Calculated properties

Compound, System, Theory, Remark, Result
amorphous oxide of In and Ga in the atomic ratio 1:2, "Ga atom (bonded to 4 O; 2.88 Å from the defect) at an O vacancy holding one H (charge -1; as H on metal; the missing O was bonded to 3 Ga; nearest metals Ga at 1.6 Å, In at 2.2 Å, Ga at 2.3 Å, Ga at 2.9 Å and Ga at 3.4 Å)", LAK on r2SCAN geometries, "such values missed their lab check; a learned potential made the glass; metals trap two of the electrons, and in HSE06 such forms are almost never as stable as charge +1", quadrupole coupling C_Q of ⁷¹Ga 14.8 MHz
amorphous Ga-Zn oxide (Ga:Zn = 5:1), "Ga atom (bonded to 4 O; 2.77 Å from the defect) at an O vacancy holding one H (charge +1; as H on metal; the missing O was bonded to 3 Ga; nearest metals Ga at 1.8 Å, Ga at 1.8 Å, Ga at 2.0 Å, Zn at 2.9 Å and Ga at 3.0 Å)", DFT-r2SCAN, such values missed their lab check; a learned potential made the glass, quadrupole coupling C_Q of ⁷¹Ga -9.0 MHz; field-gradient asymmetry η 0.57
Ga₂O₃ in the amorphous phase, "Ga atom (bonded to 4 O; 2.81 Å from the defect) at an O vacancy holding one H (charge +1; as H on metal; the missing O was bonded to 3 Ga; nearest metals Ga at 1.9 Å, Ga at 2.0 Å, Ga at 2.4 Å, Ga at 2.8 Å and Ga at 3.6 Å)", LAK on r2SCAN geometries, such values missed their lab check; a learned potential made the glass, quadrupole coupling C_Q of ⁷¹Ga 6.3 MHz
amorphous In-Ga-Zn oxide (In:Ga:Zn = 3:2:1), "Ga atom (bonded to 4 O; 3.31 Å from the defect) at an O vacancy holding one H (charge +1; as H on metal; the missing O was bonded to 2 In, 1 Ga and 1 Zn; nearest metals Ga at 1.9 Å, Zn at 2.1 Å, In at 2.3 Å, In at 2.7 Å and In at 3.2 Å)", LAK on r2SCAN geometries, "such values missed their lab check; a learned potential made the glass; the sign means little, as η is near 1", quadrupole coupling C_Q of ⁷¹Ga 18.8 MHz
amorphous oxide of Ga and Zn in the atomic ratio 1:1, "Ga atom (bonded to 4 O; 3.75 Å from the defect) at an O vacancy (charge +2; the missing O was bonded to 4 Zn; nearest metals Zn at 2.3 Å, Zn at 2.5 Å, Zn at 2.7 Å, Zn at 2.7 Å and Ga at 3.3 Å)", DFT-r2SCAN, such values missed their lab check; a learned potential made the glass, quadrupole coupling C_Q of ⁷¹Ga 20.7 MHz; field-gradient asymmetry η 0.85
amorphous oxide of In and Ga in the atomic ratio 1:5, "Ga atom (bonded to 4 O; 3.05 Å from the defect) at interstitial H (charge -1; as a hydroxyl; nearest metals Ga at 2.4 Å, Ga at 2.5 Å, In at 2.6 Å, Ga at 3.0 Å and Ga at 3.1 Å)", HSE06 on r2SCAN geometries, "such values missed their lab check; a learned potential made the glass; metals trap two of the electrons, and in HSE06 such forms are almost never as stable as charge +1", quadrupole coupling C_Q of ⁷¹Ga -18.2 MHz
amorphous In-Ga-Zn oxide (In:Ga:Zn = 1:2:1), "Ga atom (bonded to 4 O; to 5 O without the defect; 2.60 Å from the defect) at an O vacancy (charge +2; the missing O was bonded to 2 Ga and 1 Zn; nearest metals Ga at 1.9 Å, Zn at 2.3 Å, Ga at 2.6 Å, Zn at 3.2 Å and Zn at 3.2 Å)", DFT-r2SCAN, "such values missed their lab check; a learned potential made the glass; the sign means little, as η is near 1", quadrupole coupling C_Q of ⁷¹Ga 20.9 MHz; field-gradient asymmetry η 0.94
amorphous oxide of Ga and Zn in the atomic ratio 2:1, "Ga atom (bonded to 5 O at 1.84 to 2.25 Å), sample 4, generated by quenching, no defect introduced", HSE06 on r2SCAN geometries, such values missed their lab check; a learned potential made the glass, quadrupole coupling C_Q of ⁷¹Ga -9.8 MHz